Relaxed structures from a DFT study of Si on Al's site at the Sb core of the 30° Shockley partial in AlSb (F-43m)

They can include metastable forms and reference structures, such as a clean host or a free molecule. Learned potentials proposed many of the starting structures, and made any amorphous part.

The defect in the dipole's cell (Al287Sb288Si, charge -2, net moment 1 μB), relaxed in r2SCAN:
576
Lattice="23.3494 -21.4254 1.0394 22.1577 21.4254 -0.9375 0 0 17.4789" pbc="T T T"
Sb 13.618 10.245 -0.383
Al 31.307 11.16 -0.353
Sb 28.803 10.231 -0.256
Al 16.159 11.129 -0.254
Sb 18.738 6.676 -0.202
Sb 26.322 6.666 -0.182
Al 21.266 7.555 -0.173
Al 28.836 7.56 -0.246
Sb 21.235 10.23 -0.189
Al 23.76 11.114 -0.19
Sb 16.183 13.811 -0.228
Sb 23.759 13.787 -0.154
Al 18.723 14.695 -0.155
Al 26.28 14.675 -0.199
Sb 23.882 3.097 -0.091
Al 18.803 4 -0.13
Al 26.393 3.993 -0.12
Sb 26.304 17.343 -0.12
Sb 18.785 17.371 -0.063
Al 16.428 0.445 0.022
Al 24.007 0.424 0.033
Al 21.325 18.274 -0.04
Sb 13.921 -0.459 0.07
Al 14.073 -3.13 0.224
Al 29.267 -3.129 0.258
Sb 31.913 -7.575 0.441
Al 11.63 -6.684 0.419
Sb 11.572 -4.012 0.36
Sb 34.461 -3.914 0.421
Al 34.443 -6.619 0.535
Sb 9.134 -7.612 0.611
Al 6.668 -3.21 0.687
Al 37.023 -3.064 0.912
Sb 6.905 -0.595 1.051
Al 4.42 0.403 1.086
Sb 44.873 -0.471 1.179
Al 42.386 0.449 1.238
Sb 37.191 -0.403 1.366
Sb 4.669 3.071 1.39
Al 7.276 3.787 1.602
Al 37.584 4.088 1.615
Sb 7.301 6.528 1.637
Sb 37.624 6.751 1.646
Al 9.815 7.515 1.748
Sb 35.078 3.259 1.806
Al 32.594 7.624 1.79
Sb 32.574 10.282 1.806
Al 12.347 11.162 1.778
Sb 12.424 3.067 1.881
Sb 14.915 6.671 1.887
Sb 30.102 6.677 1.93
Sb 17.434 10.24 1.943
Al 27.535 11.105 1.94
Al 14.959 3.985 1.972
Al 30.164 4.001 2
Sb 22.536 6.663 2.019
Al 25.055 7.549 2.004
Al 17.451 7.559 1.968
Sb 25.017 10.219 1.991
Al 19.968 11.124 1.994
Sb 19.98 13.801 2.031
Sb 27.516 13.769 1.973
Al 22.511 14.69 2.042
Sb 32.738 -0.458 2.117
Sb 20.087 3.109 2.071
Sb 27.659 3.1 2.069
Al 22.607 3.99 2.082
Sb 22.559 17.366 2.133
Al 25.089 18.265 2.097
Sb 9.989 -0.546 2.193
Sb 17.717 -0.452 2.211
Sb 25.3 -0.473 2.219
Al 12.548 0.399 2.204
Al 20.225 0.437 2.207
Al 27.81 0.426 2.181
Sb 20.412 -18.297 2.404
Al 22.942 -17.403 2.384
Sb 15.347 -4.019 2.41
Sb 22.926 -4.026 2.366
Al 17.851 -3.124 2.354
Al 25.449 -3.146 2.383
Sb 23.005 -14.725 2.461
Al 17.981 -13.802 2.504
Al 25.539 -13.842 2.492
Sb 25.558 -11.163 2.506
Sb 17.98 -11.131 2.517
Al 20.5 -10.252 2.484
Sb 20.469 -7.579 2.45
Sb 28.08 -7.61 2.523
Al 15.41 -6.689 2.494
Al 22.992 -6.7 2.451
Sb 30.563 -4.022 2.487
Al 33.087 -3.082 2.536
Al 12.93 -10.252 2.611
Al 28.097 -10.294 2.58
Sb 12.9 -7.585 2.587
Al 30.608 -6.701 2.599
Al 10.314 -3.17 2.587
Al 35.051 0.719 2.615
Sb 33.172 -11.205 2.721
Sb 35.714 -7.563 2.751
Al 7.87 -6.773 2.826
Sb 7.851 -4.127 2.873
Al 38.263 -6.702 2.985
Sb 38.319 -4.022 3.072
Al 40.883 -3.144 3.17
Sb 3.08 -0.478 3.209
Al 0.593 0.448 3.292
Sb 41.141 -0.474 3.404
Al 38.648 0.402 3.505
Sb 38.81 3.104 3.748
Al 36.366 7.643 3.842
Sb 8.648 2.956 3.926
Al 33.874 4.184 4
Sb 11.107 6.64 3.968
Sb 33.835 6.823 3.984
Sb 13.624 10.258 3.988
Al 31.315 11.132 4.017
Al 11.171 3.948 4.054
Al 13.637 7.566 4.053
Al 28.839 7.562 4.122
Sb 28.802 10.23 4.115
Al 16.162 11.142 4.117
Sb 16.177 13.825 4.144
Sb 16.269 3.114 4.188
Sb 31.432 3.105 4.172
Al 18.798 3.997 4.237
Al 26.391 3.989 4.248
Sb 18.735 6.674 4.167
Sb 26.326 6.662 4.186
Al 21.264 7.555 4.197
Sb 21.237 10.231 4.18
Al 23.762 11.12 4.181
Sb 23.765 13.795 4.217
Al 18.718 14.701 4.219
Al 26.288 14.686 4.176
Al 31.52 0.408 4.327
Sb 23.881 3.097 4.276
Sb 18.771 17.377 4.317
Sb 26.315 17.36 4.258
Al 21.311 18.278 4.334
Sb 13.909 -0.467 4.389
Sb 21.511 -0.46 4.398
Sb 29.022 -0.47 4.41
Si 9.003 0.349 4.403
Al 16.42 0.441 4.364
Al 24.022 0.424 4.389
Sb 19.13 -4.015 4.546
Al 21.644 -3.132 4.534
Sb 24.19 -18.301 4.566
Al 19.158 -17.401 4.606
Al 26.742 -17.415 4.598
Sb 24.264 -7.597 4.648
Al 19.198 -6.687 4.629
Sb 26.733 -4.045 4.594
Al 14.081 -3.135 4.592
Al 29.254 -3.133 4.636
Sb 19.224 -14.72 4.674
Sb 26.804 -14.735 4.679
Al 21.747 -13.833 4.652
Sb 21.759 -11.154 4.669
Al 24.287 -10.274 4.686
Al 16.716 -10.24 4.706
Sb 16.683 -7.572 4.674
Al 26.796 -6.723 4.692
Sb 11.6 -4.07 4.735
Al 29.361 -13.893 4.798
Sb 29.38 -11.196 4.777
Sb 14.2 -11.12 4.786
Sb 31.918 -7.575 4.808
Al 11.639 -6.732 4.791
Sb 34.479 -3.914 4.785
Al 31.911 -10.275 4.882
Al 34.45 -6.621 4.901
Sb 9.137 -7.636 4.985
Al 6.68 -3.18 5.103
Al 35.108 0.719 5.23
Al 37.062 -3.1 5.261
Al 4.349 0.49 5.372
Sb 6.813 -0.501 5.499
Sb 44.826 -0.464 5.562
Al 42.329 0.447 5.639
Sb 37.421 -0.472 5.715
Sb 4.667 3.137 5.745
Al 37.609 4.091 5.947
Al 7.253 3.952 6.001
Sb 7.279 6.642 5.967
Sb 37.632 6.754 6.002
Sb 35.121 3.236 6.128
Al 9.82 7.534 6.128
Al 32.589 7.633 6.198
Sb 32.573 10.288 6.197
Al 12.35 11.169 6.151
Sb 12.486 3.108 6.286
Al 30.155 4.006 6.339
Sb 14.932 6.693 6.264
Sb 30.098 6.681 6.301
Al 17.463 7.572 6.341
Sb 17.44 10.249 6.311
Al 27.541 11.117 6.311
Sb 27.529 13.785 6.347
Sb 20.088 3.11 6.439
Sb 27.652 3.1 6.439
Al 15.005 4.017 6.361
Sb 22.539 6.665 6.387
Al 25.059 7.553 6.371
Sb 25.023 10.225 6.36
Al 19.973 11.127 6.363
Sb 19.984 13.803 6.397
Al 22.512 14.695 6.412
Sb 32.956 -0.397 6.472
Al 22.608 3.99 6.451
Sb 22.559 17.369 6.496
Al 25.085 18.279 6.466
Sb 17.722 -0.451 6.56
Sb 25.271 -0.475 6.6
Sb 10.247 -0.442 6.633
Al 20.23 0.437 6.562
Al 27.769 0.427 6.578
Al 12.744 0.46 6.598
Sb 22.919 -4.026 6.736
Al 17.857 -3.122 6.72
Sb 20.399 -18.298 6.779
Al 22.934 -17.404 6.763
Sb 23.005 -14.725 6.834
Sb 20.467 -7.578 6.82
Al 22.988 -6.7 6.82
Sb 15.356 -4.021 6.777
Al 25.442 -3.146 6.753
Al 17.986 -13.798 6.868
Al 25.543 -13.847 6.868
Sb 25.562 -11.165 6.878
Sb 17.98 -11.128 6.885
Al 20.499 -10.25 6.853
Sb 28.091 -7.611 6.893
Al 15.414 -6.692 6.861
Sb 30.588 -4.002 6.851
Al 10.33 -3.154 6.899
Al 33.118 -3.047 6.893
Al 12.934 -10.262 6.988
Al 28.105 -10.302 6.953
Sb 12.911 -7.601 6.963
Al 30.619 -6.688 6.965
Sb 33.177 -11.191 7.094
Sb 35.713 -7.557 7.125
Al 7.885 -6.746 7.19
Sb 7.867 -4.092 7.265
Al 38.259 -6.697 7.367
Sb 38.302 -4.015 7.469
Sb 3.105 -0.465 7.542
Al 40.863 -3.132 7.551
Al 0.62 0.446 7.634
Sb 41.048 -0.454 7.817
Al 8.028 0.334 7.904
Al 38.547 0.482 7.959
Sb 38.788 3.159 8.131
Sb 8.512 3.005 8.177
Al 36.372 7.617 8.21
Al 33.873 4.054 8.344
Sb 11.087 6.599 8.339
Sb 33.862 6.724 8.342
Al 11.092 3.885 8.419
Al 13.616 7.55 8.427
Sb 13.619 10.247 8.359
Al 31.307 11.164 8.387
Sb 31.396 3.128 8.532
Sb 18.744 6.68 8.538
Al 28.836 7.561 8.494
Sb 28.804 10.233 8.485
Al 16.159 11.13 8.487
Sb 16.182 13.812 8.511
Al 26.274 14.686 8.546
Al 31.601 0.465 8.615
Sb 16.294 3.119 8.569
Sb 23.882 3.098 8.648
Al 18.813 4.005 8.612
Al 26.393 3.994 8.619
Sb 26.322 6.667 8.558
Al 21.27 7.558 8.567
Sb 21.237 10.232 8.55
Al 23.761 11.117 8.55
Sb 23.757 13.788 8.587
Al 18.721 14.696 8.584
Sb 26.299 17.347 8.625
Sb 29.092 -0.461 8.745
Al 16.473 0.446 8.739
Sb 18.781 17.372 8.675
Al 21.319 18.276 8.7
Sb 13.989 -0.458 8.796
Sb 21.496 -0.46 8.77
Al 24.005 0.424 8.768
Sb 24.198 -18.303 8.933
Sb 19.127 -4.016 8.917
Al 21.64 -3.132 8.906
Al 19.154 -17.392 8.981
Al 26.752 -17.421 8.992
Sb 19.219 -14.712 9.045
Al 21.744 -13.827 9.022
Sb 21.759 -11.148 9.038
Sb 16.68 -7.577 9.046
Sb 24.266 -7.59 9.015
Al 19.195 -6.689 9
Sb 26.739 -4.034 8.958
Al 14.084 -3.131 8.953
Al 29.266 -3.129 8.997
Sb 26.81 -14.74 9.057
Al 24.287 -10.268 9.053
Al 16.713 -10.248 9.077
Al 11.643 -6.702 9.143
Al 26.799 -6.714 9.055
Sb 11.595 -4.04 9.088
Al 29.369 -13.904 9.198
Sb 29.381 -11.203 9.159
Sb 14.2 -11.143 9.158
Sb 31.914 -7.571 9.179
Sb 34.463 -3.911 9.16
Al 31.907 -10.269 9.253
Al 34.445 -6.617 9.274
Sb 9.14 -7.608 9.355
Al 6.632 -3.111 9.473
Al 37.026 -3.063 9.652
Al 4.356 0.392 9.771
Sb 44.868 -0.468 9.909
Sb 6.781 -0.534 10.03
Al 42.383 0.449 9.972
Sb 37.2 -0.402 10.109
Sb 4.656 3.069 10.128
Al 7.256 3.848 10.372
Al 37.586 4.089 10.356
Sb 7.283 6.574 10.363
Sb 37.624 6.753 10.389
Sb 35.08 3.258 10.546
Al 9.808 7.527 10.49
Al 32.595 7.622 10.528
Sb 32.577 10.279 10.541
Al 12.348 11.169 10.517
Sb 12.455 3.044 10.639
Sb 14.926 6.677 10.629
Sb 10.208 -0.541 10.684
Al 14.964 3.992 10.716
Al 30.163 4 10.74
Sb 30.102 6.676 10.669
Al 17.457 7.565 10.708
Al 25.059 7.555 10.744
Sb 17.437 10.245 10.683
Sb 25.023 10.226 10.73
Al 19.97 11.127 10.733
Al 27.541 11.12 10.679
Sb 27.533 13.785 10.709
Sb 20.093 3.111 10.813
Sb 27.658 3.099 10.808
Al 22.61 3.993 10.823
Sb 22.54 6.667 10.758
Sb 19.979 13.804 10.77
Al 22.508 14.694 10.781
Al 25.077 18.279 10.834
Sb 32.742 -0.457 10.857
Sb 17.735 -0.449 10.948
Al 20.236 0.438 10.944
Al 27.805 0.425 10.921
Sb 22.552 17.368 10.872
Sb 25.294 -0.473 10.959
Al 12.65 0.358 10.965
Sb 20.407 -18.297 11.142
Al 22.936 -17.401 11.124
Sb 15.352 -4.017 11.146
Sb 22.922 -4.024 11.106
Al 17.854 -3.121 11.092
Al 25.446 -3.146 11.123
Sb 23.004 -14.722 11.199
Al 17.982 -13.8 11.245
Al 25.538 -13.84 11.233
Sb 25.557 -11.16 11.245
Al 20.499 -10.25 11.225
Sb 20.466 -7.576 11.191
Al 15.412 -6.686 11.231
Al 22.99 -6.699 11.191
Sb 30.563 -4.02 11.226
Sb 17.978 -11.129 11.258
Al 12.934 -10.256 11.348
Al 28.095 -10.288 11.317
Sb 12.907 -7.593 11.32
Sb 28.079 -7.606 11.261
Al 30.608 -6.699 11.338
Al 10.36 -3.103 11.291
Al 33.089 -3.081 11.276
Al 35.056 0.719 11.355
Sb 33.173 -11.195 11.459
Sb 35.716 -7.557 11.491
Al 7.885 -6.728 11.563
Sb 7.885 -4.084 11.601
Al 38.266 -6.699 11.725
Sb 38.322 -4.019 11.813
Al 40.887 -3.142 11.912
Sb 3.039 -0.464 11.939
Al 0.569 0.448 12.036
Sb 41.155 -0.472 12.15
Al 38.659 0.402 12.249
Sb 38.811 3.105 12.49
Sb 8.621 3.003 12.597
Al 36.365 7.648 12.585
Al 33.875 4.184 12.74
Sb 11.116 6.654 12.699
Sb 33.836 6.824 12.723
Sb 13.629 10.268 12.727
Al 31.317 11.131 12.75
Al 11.133 3.961 12.762
Al 13.639 7.577 12.789
Al 8.997 0.305 12.862
Sb 16.28 3.116 12.928
Sb 31.433 3.106 12.912
Sb 18.74 6.678 12.907
Sb 26.327 6.662 12.926
Al 21.267 7.558 12.936
Al 28.839 7.564 12.86
Sb 21.238 10.233 12.919
Sb 28.804 10.231 12.851
Al 16.165 11.147 12.856
Al 23.763 11.121 12.919
Sb 16.18 13.83 12.885
Al 26.286 14.688 12.907
Sb 23.881 3.097 13.017
Al 18.802 4.002 12.978
Al 26.391 3.989 12.988
Sb 23.765 13.794 12.954
Al 18.72 14.704 12.959
Sb 26.318 17.357 12.984
Sb 21.505 -0.458 13.146
Sb 29.021 -0.47 13.149
Al 16.464 0.444 13.12
Al 24.018 0.423 13.133
Al 31.52 0.408 13.066
Sb 18.774 17.38 13.06
Al 21.314 18.28 13.076
Sb 13.985 -0.467 13.158
Sb 24.18 -18.301 13.304
Al 19.159 -17.401 13.347
Al 26.734 -17.417 13.33
Sb 19.126 -4.011 13.289
Sb 26.732 -4.045 13.334
Al 14.09 -3.135 13.335
Al 21.64 -3.13 13.276
Sb 19.225 -14.72 13.414
Sb 26.802 -14.735 13.419
Al 21.749 -13.833 13.393
Sb 21.759 -11.153 13.41
Al 24.289 -10.274 13.427
Al 16.714 -10.236 13.448
Sb 16.679 -7.567 13.418
Sb 24.263 -7.596 13.388
Al 19.194 -6.683 13.371
Al 26.796 -6.724 13.433
Sb 11.613 -4.075 13.447
Al 29.254 -3.133 13.375
Al 29.352 -13.873 13.536
Sb 29.376 -11.181 13.517
Sb 14.197 -11.113 13.531
Sb 31.919 -7.57 13.547
Al 11.65 -6.727 13.521
Sb 34.481 -3.911 13.525
Al 31.91 -10.268 13.619
Al 34.451 -6.618 13.641
Sb 9.148 -7.641 13.708
Al 6.674 -3.154 13.826
Al 37.064 -3.098 14.002
Al 35.111 0.719 13.971
Sb 6.775 -0.486 14.103
Al 4.333 0.47 14.109
Sb 44.841 -0.465 14.326
Al 42.341 0.445 14.394
Sb 37.424 -0.471 14.456
Sb 4.668 3.126 14.471
Al 7.254 3.971 14.672
Al 37.61 4.092 14.688
Sb 7.272 6.657 14.701
Sb 37.631 6.755 14.744
Sb 35.121 3.236 14.868
Al 9.817 7.541 14.851
Al 32.589 7.635 14.937
Sb 32.573 10.29 14.935
Al 12.351 11.172 14.888
Sb 12.467 3.094 14.993
Sb 14.929 6.689 14.998
Sb 30.098 6.682 15.04
Sb 17.44 10.248 15.05
Al 27.54 11.114 15.047
Al 14.984 4.008 15.087
Al 30.155 4.007 15.078
Sb 22.538 6.664 15.127
Al 17.46 7.57 15.078
Al 25.058 7.551 15.11
Sb 25.022 10.223 15.098
Al 19.973 11.127 15.102
Sb 19.987 13.803 15.136
Sb 27.528 13.78 15.077
Al 22.516 14.695 15.148
Sb 10.271 -0.515 15.214
Sb 32.957 -0.397 15.211
Sb 20.087 3.109 15.181
Sb 27.652 3.1 15.178
Al 22.607 3.99 15.192
Sb 22.569 17.371 15.237
Al 25.099 18.276 15.193
Sb 25.27 -0.476 15.341
Sb 17.72 -0.449 15.333
Al 12.714 0.438 15.315
Al 20.228 0.437 15.32
Al 27.768 0.426 15.317
Sb 20.401 -18.299 15.522
Al 22.935 -17.405 15.502
Sb 15.352 -4.019 15.528
Sb 22.918 -4.026 15.476
Al 17.854 -3.121 15.468
Al 25.441 -3.147 15.494
Sb 23.007 -14.726 15.576
Al 17.986 -13.797 15.608
Al 25.547 -13.85 15.609
Sb 25.563 -11.167 15.62
Sb 17.979 -11.127 15.625
Al 20.499 -10.25 15.593
Sb 20.465 -7.577 15.56
Sb 28.092 -7.613 15.637
Al 15.411 -6.688 15.608
Al 22.988 -6.7 15.561
Sb 30.588 -4.002 15.59
Al 10.349 -3.153 15.612
Al 33.118 -3.047 15.633
Al 28.106 -10.304 15.699
Al 12.93 -10.248 15.734
Sb 12.902 -7.584 15.713
Al 30.619 -6.688 15.706
Sb 33.177 -11.185 15.831
Sb 35.714 -7.555 15.865
Al 7.89 -6.768 15.908
Sb 7.891 -4.122 15.956
Al 38.26 -6.696 16.107
Sb 38.303 -4.014 16.21
Al 40.864 -3.132 16.293
Sb 3.154 -0.47 16.323
Al 8.055 0.35 16.369
Al 0.652 0.44 16.405
Sb 41.049 -0.454 16.563
Al 38.547 0.482 16.702
Sb 8.509 2.996 16.855
Sb 38.79 3.158 16.872
Al 36.37 7.62 16.95
Al 11.078 3.893 17.114
Al 33.873 4.057 17.083
Sb 11.083 6.604 17.065
Sb 33.861 6.727 17.082
Al 13.615 7.547 17.158
Sb 16.278 3.116 17.301
Sb 31.396 3.129 17.271
Al 31.601 0.466 17.353
Sb 21.5 -0.461 17.519
Sb 29.094 -0.461 17.484
Al 21.641 -3.134 17.648
Sb 24.206 -18.306 17.674
Al 19.156 -17.393 17.722
Al 26.762 -17.429 17.71
Al 19.194 -6.69 17.742
Sb 19.127 -4.017 17.66
Sb 26.74 -4.035 17.698
Sb 19.22 -14.713 17.784
Sb 26.816 -14.748 17.801
Al 21.745 -13.828 17.762
Sb 21.76 -11.15 17.777
Al 24.288 -10.27 17.793
Al 16.712 -10.248 17.818
Sb 16.679 -7.578 17.789
Sb 24.267 -7.592 17.754
Al 26.799 -6.715 17.796
Al 29.377 -13.922 17.944
Sb 29.384 -11.216 17.908
Sb 14.197 -11.138 17.899
Al 31.907 -10.274 17.993
